Simulation summary

| Crystal | Symmetry | Theory | Result |
|---|---|---|---|
| Zr2HfSSe3Te2 | Cm | r2SCAN+D3(BJ) | mass density 6.049 g/cm³; mean NN distance 2.676 Å; cell length a 14.26 Å; b-axis length 3.823 Å; length of lattice vector c 9.338 Å; conventional unit-cell parameter β 107.3 deg |
| Zr2TaWSi2 | Pmn21 | DFT-r2SCAN | mass density 9.618 g/cm³; mean NN distance 2.628 Å; cell length a 3.572 Å; b-axis length 6.983 Å; length of lattice vector c 8.353 Å; average nearest-neighbor distance around Zr (CN = 4) 2.769 Å |
| Ac4Cu4O4Se3S | I4mm | DFT-HSE06 | mass density 8.097 g/cm³; mean NN distance 2.451 Å; cell length a 5.867 Å; length of lattice vector c 17.82 Å; average nearest-neighbor distance around S (CN = 4) 2.401 Å; average nearest-neighbor distance around Se (CN = 4) 2.547 Å |
| Sn2CdAg2Au4 | Cm | DFT-r2SCAN | mass density 12.56 g/cm³; mean NN distance 2.797 Å; cell length a 9.273 Å; b-axis length 3.422 Å; length of lattice vector c 11.49 Å; conventional unit-cell parameter β 101.1 deg |
| Ni2Cu6Ru | Immm | DFT-r2SCAN | mass density 9.550 g/cm³; mean NN distance 2.472 Å; cell length a 3.663 Å; b-axis length 7.475 Å; length of lattice vector c 7.617 Å; average nearest-neighbor distance around Ni (CN = 12) 2.531 Å |
| PtNiRu6W4 | P1 | DFT-r2SCAN | mass density 15.43 g/cm³; mean NN distance 2.646 Å; cell length a 4.723 Å; b-axis length 5.431 Å; length of lattice vector c 7.227 Å; average nearest-neighbor distance around Ni (CN = 12) 2.731 Å |
| GaIn3AsPSb2 | Amm2 | DFT-r2SCAN | mass density 5.372 g/cm³; mean NN distance 2.610 Å; cell length a 4.349 Å; b-axis length 8.766 Å; length of lattice vector c 12.38 Å; average nearest-neighbor distance around As (CN = 4) 2.635 Å |
| SnMg4Se2STe2 | Pm | DFT-r2SCAN | mass density 4.671 g/cm³; mean NN distance 2.786 Å; cell length a 6.981 Å; b-axis length 4.033 Å; length of lattice vector c 16.86 Å; conventional unit-cell parameter β 97.98 deg |